DFT-r2SCAN gives LiAlTe<sub>2</sub> (lithium aluminum telluride) (#122) a lowest antisite pair formation energy of 1.35 eV.
DFT-r2SCAN gives AgSbTe (C2/m) a lowest antisite pair formation energy of 0.63 eV.
DFT-r2SCAN predicts that a (130)-oriented α-zinc orthovanadate surface has a specific surface energy of 0.69 J/m^2.
DFT-r2SCAN gives Pd5AgTe (P4/mmm) an elastic shear modulus of 40 GPa and a Young modulus of 110 GPa.
r²SCAN+rVV10 gives a (021)-oriented Al<sub>5</sub>O<sub>9</sub>B surface (#36) (remark: may be polar) a specific surface energy of 1.57 J/m^2.
DFT-r2SCAN predicts that InCuTeS (#9) has an average volume per atom of 25.4 Å³ per atom.
r²SCAN+rVV10 gives CdAsP (C2) an average volume per atom of 23.4 Å³ per atom.
DFT-r2SCAN gives Nd2MgIr2 (P4/mbm) a mean surface energy of the equilibrium morphology of 1.07 J/m^2, a Wulff area fraction of the main facet family of 37.5 %, a Wulff shape flatness of 1, a crystal elongation from the Wulff construction of 1.06, an ECS sphericity of 0.96 and a formation energy E<sub>f</sub> of 5 nm NPs of -0.373 eV per atom.
DFT-r2SCAN gives Hf2Ni6Pt (C2/m) an average volume per atom of 13.2 Å³ per atom.
DFT-r2SCAN predicts that L12 AlZr<sub>3</sub> has a current spin polarisation (positive for majority spin) of 0.00 %, a lowest Drude plasma frequency in any crystal direction of 3.69 eV, an intraband plasma frequency maximised over crystal directions of 3.69 eV, a product of bulk resistivity and electron mean free path of 14.9 10⁻¹⁶ Ω m², a ρλ figure of merit along the optimum axis of 14.9 10⁻¹⁶ Ω m² and a worst-axis ρλ product of 14.9 10⁻¹⁶ Ω m².
DFT-r2SCAN predicts that a (210)-oriented Ga<sub>3</sub>Ag<sub>5</sub>Mg<sub>2</sub> surface (#15) has a specific surface energy of 0.79 J/m^2.
HSE06+D3 gives Pb<sub>24</sub>O<sub>23</sub>Se (#38) a net magnetic moment μ of 0.00 Bohr magnetons per atom.
derived from HSE06, and from the study of doping limits (r²SCAN, against HSE06's band edges) predicts that BeZnO<sub>2</sub> (#122) has an energy span from the hole-doping limit to the electron-doping limit of 4.09 eV.
DFT-r2SCAN gives Ba<sub>2</sub>GeN (#14) an average volume per atom of 30.6 Å³ per atom.
DFT-r2SCAN predicts that a (110)-oriented Co<sub>3</sub>Fe<sub>13</sub> surface (#123) has an E<sub>ads</sub>(O) from r2SCAN of -1.18 eV.
r²SCAN+rVV10 gives a (0001)-oriented V<sub>3</sub>K<sub>3</sub>O<sub>8</sub> surface (#164) an ionisation energy of 4.08 eV.
DFT-r2SCAN gives Ru3Os (P63/mmc) an average volume per atom of 13.6 Å³ per atom.
DFT-PBEsol predicts that In<sub>3</sub>Sc<sub>10</sub>Te<sub>3</sub> (#189) has an average volume per atom of 22.4 Å³ per atom.
DFT-HSE06 predicts that Sm3TaO7 (Cmcm) (remark: 4f levels left out) has a computed energy gap of 5.16 eV.
DFT-r2SCAN gives Y3InC (Pm-3m) an elastic shear modulus of 70 GPa and a Young modulus of 164 GPa.
DFT-r2SCAN predicts that Mg<sub>5</sub>Li<sub>3</sub>GeSb<sub>3</sub> (#160) has an enthalpy of formation of -0.60 eV per atom.
DFT-r2SCAN predicts that Al<sub>4</sub>FeTc<sub>3</sub> (#51) has a B<sub>0</sub> of 169 GPa.
r²SCAN+rVV10 predicts that InCs<sub>2</sub>Cl<sub>5</sub> (#123) has a net magnetic moment μ of 0.00 Bohr magnetons per atom.
DFT-r2SCAN gives the (110) facet of Ba(O<sub>2</sub>)<sub>2</sub> (barium superoxide) (#15) a specific surface energy of 0.23 J/m^2.